Computed values

TaVCN in Pmm2, +1.5% uniaxial strain along [100] by r2SCAN meta-GGA → mean atomic volume 10.1 A^3/atom